Computed values

C<sub>2</sub>H<sub>5</sub> on Ir(111) at an initial Cp coverage of 1.9 nm⁻² (A = 1.61 nm²) was studied in rev-vdW-DF2 (remark: the layer has a lower arrangement that the search missed), where its net adsorbate charge (Bader partitioning of the electron density) equals -0.14 e, its change in work function due to adsorption equals -0.01 eV and its highest harmonic wavenumber of the adsorbate equals 2967 cm-1.

Within rev-vdW-DF2, CFO on O-precovered Ru(0001) (9.8 O/nm²) (A = 1.02 nm²) is found to have a net adsorbate charge (Bader partitioning of the electron density) of -0.43 e, a change in work function due to adsorption of 0.15 eV and a highest harmonic wavenumber of the adsorbate of 1341 cm-1.

RuCl4 adsorbed on Ru/Si-terminated CsCl-type RuSi(110) precovered with 16.5 Ru per nm² (A = 0.97 nm²) was studied in rev-vdW-DF2 (remark: the program warned about an electronic state; an adsorbed state may be short-lived; it may split as it lands), where its net adsorbate charge (Bader partitioning of the electron density) equals -1.20 e, its change in work function due to adsorption equals -0.30 eV and its highest harmonic wavenumber of the adsorbate equals 247 cm-1.

Within r2SCAN+rVV10, SiH<sub>2</sub>Cl<sub>2</sub> on InP(100) (2×2) with P dimers each bearing a single H (intact molecule, surface coverage 0.72 nm^-2) (remark: at best metastable, as a reacted form is lower in r2SCAN+rVV10) is found to have a Bader net charge on the adsorbed molecule or its fragments of -0.03 e and a ΔE<sub>vac</sub> on adsorption of -0.37 eV.

MoO<sub>2</sub>Br<sub>2</sub> on B-precovered Mo(321) (16.2 B/nm²) (A = 1.11 nm²) was studied in rev-vdW-DF2 (remark: it may split as it lands; the search may have missed a lower arrangement of the layer), where its net adsorbate charge (Bader partitioning of the electron density) equals -1.24 e, its change in work function due to adsorption equals 0.68 eV and its highest harmonic wavenumber of the adsorbate equals 785 cm-1.

Al/Cu-terminated η2-CuAl(001) (axes b < c < a) with adsorbed cyclo[CH<sub>2</sub>CH<sub>2</sub>CHCHCH] was studied in rev-vdW-DF2, where its net adsorbate charge (Bader partitioning of the electron density) equals -1.87 e, its ΔΦ<sub>ads</sub> at an area of 1.23 nm² per adsorbate equals 0.12 eV and its highest harmonic wavenumber of the adsorbate equals 2960 cm-1.

MoCl5 adsorbed on Si-terminated Mo3Si(110) precovered with 3.0 N(CH3)2 per nm² (1.35 nm² cell) was studied in rev-vdW-DF2 (remark: the layer rearranges into a higher form than its reference, and a lower one may exist), where its net adsorbate charge (Bader partitioning of the electron density) equals -1.64 e, its change in work function due to adsorption equals 1.30 eV and its highest harmonic wavenumber of the adsorbate equals 322 cm-1.

Rh(CH2CHCHCH2)Cp adsorbed on Rh(211) precovered with 1.7 (Cp) per nm² (1.78 nm² cell) was studied in rev-vdW-DF2 (remark: the search may have missed a lower arrangement of the layer), where its net adsorbate charge (Bader partitioning of the electron density) equals -0.34 e, its change in work function due to adsorption equals -0.18 eV and its highest harmonic wavenumber of the adsorbate equals 3152 cm-1.